Computed values

According to r²SCAN shifted to the HSE06 gap, CsZn4(BO3)3 (space group No. 13) has a RI at 589 nm (vibration direction 43° from a) of 1.64, a refractive index n_b at 589 nm of 1.69 and an index of refraction at 589 nm for light polarized 45° from the c-axis of 1.70.

According to r²SCAN shifted to the HSE06 gap, CsV3O6(TeO3)2 (space group No. 173) has a n(E ⊥ c) at 589 nm of 2.31 and a refractive index at 589 nm for light polarized along c of 2.07.

At the r²SCAN+rVV10 shifted to the HSE06 gap level, CsRb3Cu2As2 (space group No. 6) shows a RI at 589 nm (vibration direction 32° from a) of 2.55, an index of refraction at 589 nm for light polarized 51° from the c-axis of 3.01 and a refractive index n_b at 589 nm of 3.23.

According to r²SCAN shifted to the HSE06 gap, LiBa2CuP2 (space group No. 187) has a n(E ⊥ c) at 589 nm of 4.24 and a refractive index at 589 nm for light polarized along c of 3.74.